First-principles data

According to LDA, GeSiO₄ [P1, #1] (ordered P1 structure with 50% unlike-atom pairs) (remark: doubtful: it includes the strain energy of another functional's geometry) has an energy relative to the C2 ordering with 75% unlike pairs of -4.465 meV per atom.